Calculated properties

formula	space group	system	functional	work function [eV]
Sc2Ta2W3Re2(10-12) slab	No. 164	-	r2SCAN+rVV10	3.76
WAlB(111) slab	No. 63	-	r2SCAN meta-GGA	4.41
Mo3Sb	Pm-3n	(211) surface	DFT (PBEsol)	4.23
LaLuSb(001) slab	No. 139	-	r2SCAN meta-GGA	2.25
VPt8(211) slab	No. 139	-	r2SCAN meta-GGA	5.11
LiRh5In6	Pmmn	(010) surface	r2SCAN+rVV10	4.55
CsSc3ReRuSn(001) slab	No. 139	-	r2SCAN meta-GGA	1.06
RhCuAl2(111) slab	No. 225	-	r2SCAN meta-GGA	4.35
MnCu3P2(01-18) slab	No. 166	-	r2SCAN meta-GGA	4.95
V2Re	I4/mmm	(103) surface	DFT-LDA	5.01
Zr2Sn(210) slab	No. 62	-	r2SCAN meta-GGA	4.16
Zr3Si2C2(10-10) slab	No. 194	-	r2SCAN meta-GGA	3.58
YPd4Cu6Au2	Immm	(013) surface	r2SCAN meta-GGA	4.51
Hf5Si3(10-12) slab	No. 193	-	r2SCAN meta-GGA	3.96
Mo2N3(041) slab	No. 63	-	DFT (PBEsol)	5.50
Pt2CuIn(110) slab	No. 123	-	r2SCAN meta-GGA	4.39
La2Th3O(31-1) slab	No. 12	-	r2SCAN meta-GGA	3.39
Zr4WMoC2N2	Pmma	(001) surface	r2SCAN meta-GGA	2.29
Cu3AuO4(001) slab	No. 10	-	r2SCAN meta-GGA	6.03
LaInSe	P4/nmm	(110) surface	r2SCAN+rVV10	3.19
BaNi8Al10(001) slab	No. 123	treated as non-magnetic	r2SCAN meta-GGA	2.00
IrGe	Pnma	(101) surface	r2SCAN meta-GGA	4.96
Sc3GeSe2(105) slab	No. 71	-	r2SCAN meta-GGA	3.28
Lu2NiSn6(130) slab	No. 65	treated as non-magnetic	r2SCAN meta-GGA	4.37